Computed values

| Crystal | Space group | Method | Remark | Polycrystalline transverse sound velocity [km/s] | θD from elastic constants [K] |
|---|---|---|---|---|---|
| MnPdPt4 | C2/m | PET-OMat-S (machine-learned potential) | not the ground state | 1.802 | 242.8 |
| Ag4SiGeSe2Te4 | Cm | PET-OMAD-S (machine-learned potential) | - | 1.442 | 159.7 |
| Cs2RbK2LiBi2 | R3m | MACE-MPA-0 (machine-learned potential) | - | 1.160 | 109.5 |
| MnPd₃Au₂Ni₆ | Pmm2 | MACE-MPA-0 (machine-learned potential) | - | 1.758 | 247.8 |
| CdHgZn₂TeSe₃ | Pm | PET-MAD-S 1.6 (machine-learned potential) | - | 1.733 | 192.1 |
| MgBeSi2AsP3 | P1 | PET-OMAD-S (machine-learned potential) | - | 3.860 | 478.6 |
| Sr₄Sn₂Sb₃P | Cm | PET-OMat-S (machine-learned potential) | - | 1.588 | 163.4 |
| ZnCu₃Sn₃SiP₈ | C2 | PET-MAD-S 1.6 (machine-learned potential) | - | 2.473 | 301.7 |
| Mn₂FePd₃Ni₃ | R32 | MACE-MPA-0 (machine-learned potential) | not the ground state | 2.504 | 350.8 |
| K₂MgZrSe₂S₂ | P2/m | r²SCAN | - | 2.835 | 321.7 |
| HfSc2MnRu2 | I4/mmm | MACE-MPA-0 (machine-learned potential) | - | 2.669 | 343.6 |
| Cu₃Ru₃NbIr | P3m1 | PET-OMat-S (machine-learned potential) | - | 2.631 | 365.1 |
| MnFe₂PdNi₂ | P4mm | GGA-PBEsol | - | 3.022 | 439.9 |
| GaAl₃P₂Sb₂ | Cm | PET-OMat-S (machine-learned potential) | - | 2.948 | 333.0 |
| Tl₂HfCl₄IBr | Cm | GGA-PBEsol | - | 0.839 | 90.38 |
| Ag₄SiGeTe₆ | Cm | PET-OMat-S (machine-learned potential) | - | 1.476 | 156.1 |
| HfTi₃In₂Al₂ | I4mm | r²SCAN | - | 3.050 | 384.2 |
| Pb₂CN₂Br₂ | C2/m | GGA-PBEsol | - | 1.474 | 174.2 |
| Mn2Fe2Pd5PtNi6 | Fmmm | PET-OMat-S (machine-learned potential) | - | 2.758 | 388.6 |
| V₆CrMo₃Al₂ | I4mm | SevenNet-l3i5 (machine-learned potential) | - | 2.744 | 379.9 |
| CaMgAgInSe4 | I-4 | r²SCAN | - | 1.507 | 164.8 |
| Ca3Ag3AsP2 | P-6 | MACE-MPA-0+D3(BJ) (machine-learned potential) | - | 2.822 | 345.4 |
| Sc₄CuAg₃O₈ | Imm2 | SevenNet-0 (machine-learned potential) | - | 2.650 | 369.5 |
| Lu₅ScIrO₁₂ | P1 | r²SCAN | - | 2.874 | 411.8 |
| MgAl₂SeS₃ | Cm | GGA-PBEsol | - | 2.705 | 319.8 |
| Mn₄FeNi₅ | P2/m | MACE-MPA-0 (machine-learned potential) | - | 2.946 | 438.7 |
| Sc₃AlSe₄Te₂ | C2 | HSE | - | 2.461 | 273.6 |
| V₂RuIrRh₈ | C2/m | MACE-MPA-0 (machine-learned potential) | - | 3.462 | 476.2 |
| TaV3Pt8Ni4 | I222 | MACE-MPA-0 (machine-learned potential) | - | 2.562 | 353.2 |
| Al₂TeSSe | Cc | PET-MAD-S 1.6 (machine-learned potential) | - | 2.205 | 237.5 |
| Al₅N₄P | Imm2 | PET-OMat-S (machine-learned potential) | - | 5.654 | 812.7 |
| Ca₆SbP₅ | P31m | PET-OMat-S (machine-learned potential) | - | 3.044 | 341.7 |